{"formula": "BaZnBr4", "sg": "Pnna", "case": "temperature: 300", "xc": "hybrid DFT (HSE06)", "lattice thermal conductivity along c at 300 K by the Boltzmann equation in HSE06 [W/(m K)]": 0.32}
{"formula": "Ta2SnTeO10", "sg": "No. 1", "case": "temperature: 300", "xc": "hybrid DFT (HSE06)", "lattice thermal conductivity along c at 300 K by the Boltzmann equation in HSE06 [W/(m K)]": 14.35}
{"formula": "LiGeAsO5", "sg": "C2/m", "case": "temperature: 300", "xc": "hybrid DFT (HSE06)", "lattice thermal conductivity along c at 300 K by the Boltzmann equation in HSE06 [W/(m K)]": 1.31}
{"formula": "ζ-V2O5", "case": "temperature: 300", "expt.": "V2O5 (Pmmn): thermal conductivity 4.4 W/(m K) (298 K)", "xc": "hybrid DFT (HSE06)", "lattice thermal conductivity along c at 300 K by the Boltzmann equation in HSE06 [W/(m K)]": 3.71}
{"formula": "YTa2NbO6", "sg": "Cmcm", "case": "temperature: 300", "xc": "hybrid DFT (HSE06)", "lattice thermal conductivity along c at 300 K by the Boltzmann equation in HSE06 [W/(m K)]": 9.54}
{"formula": "CuNaO2", "sg": "No. 58", "case": "temperature: 300", "xc": "hybrid DFT (HSE06)", "lattice thermal conductivity along c at 300 K by the Boltzmann equation in HSE06 [W/(m K)]": 32.95}
{"formula": "K5CuO2(O2)", "sg": "Cc", "case": "temperature: 300", "xc": "hybrid DFT (HSE06)", "lattice thermal conductivity along c at 300 K by the Boltzmann equation in HSE06 [W/(m K)]": 0.87}
{"formula": "Sc2ZnS4 thiospinel", "case": "temperature: 300", "xc": "hybrid DFT (HSE06)", "lattice thermal conductivity along c at 300 K by the Boltzmann equation in HSE06 [W/(m K)]": 9.04}
{"formula": "K2ZnV2O7", "sg": "P-421m", "case": "temperature: 300", "xc": "hybrid DFT (HSE06)", "lattice thermal conductivity along c at 300 K by the Boltzmann equation in HSE06 [W/(m K)]": 0.58}
{"formula": "Sr2AlVO6", "sg": "Fm-3m", "case": "temperature: 300, grain: 20", "xc": "hybrid DFT (HSE06)", "lattice thermal conductivity along c at 300 K by the Boltzmann equation in HSE06 [W/(m K)]": 7.12}
{"formula": "YOBr", "sg": "No. 129", "case": "temperature: 300", "xc": "HSE06+D3", "lattice thermal conductivity along c at 300 K by the Boltzmann equation in HSE06 [W/(m K)]": 1.43}
{"formula": "Bi3YPbSi3O13", "sg": "No. 173", "case": "temperature: 300", "xc": "hybrid DFT (HSE06)", "lattice thermal conductivity along c at 300 K by the Boltzmann equation in HSE06 [W/(m K)]": 1.00}